Task: estimate the PBEsol result for Ta-site Cd (6-fold site) in Ta3B2 in P4/mbm, No. 127 (1 of 24 replaced).
Answer: substitution energy E_sub 4.75 eV

Task: estimate the HSE06 result for neutral antisite Ge on the Co sublattice (site 2 of 2) in clinopyroxene CoGeO3 (supercell size: 40 atoms).
Answer: calculated largest spacing between adjacent energy levels near the Fermi level 2.678 eV, calculated HOMO-LUMO gap 2.678 eV, total spin moment per cell 21 Bohr magnetons and largest on-site spin moment 2.705 Bohr magnetons

Q: What does SG4 give for the (11-20) surface of CsRb4I5 in R-3m (7.8 Å film)?
A: The IP is 4.94 eV.

Task: estimate the r2SCAN result for a neutral Pb vacancy (site 4 of 4) in Pb4SnSeTe4 in I4mm, No. 107 (supercell size: 30 atoms).
Answer: average outward displacement of the defect's nearest neighbors 0.050 Å and maximum host-atom displacement 0.252 Å

Task: estimate the PBEsol result for BaCu4P2 in R-3m, No. 166.
Answer: DOS within ~0.2 eV of E_F 0.287 states/eV per atom, modulus of rigidity (Hill average) 28.81 GPa, Hill Young's modulus E_H 78.83 GPa, elastic constant C11 172.8 GPa, elastic constant C12 82.49 GPa and elastic constant C13 57.98 GPa

Q: What does WC give for the (311) surface of IrSn2 in Fm-3m (3.8 Å film) (remark: doubtful: it includes the strain energy of another functional's geometry)?
A: The surface energy per unit area is 1.23 J m⁻².

Task: estimate the PBEsol+DMFT result for Ti6InGaO2 in Amm2, No. 38.
Answer: largest local d moment surviving at long times in the paramagnet 0.255 Bohr magnetons, largest equal-time local magnetic moment of any d shell 1.653 Bohr magnetons and quasiparticle mass renormalization 1.276

Task: estimate the PBEsol result for K4Ca4As3P in I4mm, No. 107 (remark: doubtful).
Answer: harmonic mean of the directional hole effective masses 1.198 m₀

Task: estimate the rev-vdW-DF2 result for Sb-site Ca (3-fold site) in Sb2AsS2 in C2/m, No. 12 (1 of 12 replaced).
Answer: DOS within ~0.4 eV of E_F 0.196 states/eV per atom

Task: estimate the HSE06 result for Pb13SbSn2S16 in P1, No. 1 (remark: doubtful).
Answer: largest on-site spin moment 0.001 Bohr magnetons

Q: What does optB86b-vdW+U+SOC give for the (11-20) RbCrSe2 surface in P-3m1, No. 164 (film thickness 3.8 Å) (remark: doubtful)?
A: The work function is 3.55 eV.

Q: What does HSE06 give for the (100) surface of Ba4Bi2O in I4mm (5.2 Å film)?
A: The conduction band minimum below the vacuum level is 1.47 eV.